| Compound | Symmetry | Theory | Calculated smallest direct gap [eV] |
|---|---|---|---|
| Li2NiMnO4 | P1 | PBE | 0.55 |
| GaCl | Cmcm | r2SCAN+rVV10 | 1.90 |
| KCaLaWO6 | F-43m, No. 216 | HSE06 | 4.11 |
| Rb4SnSeCl4 | P21/m | HSE06 | 2.53 |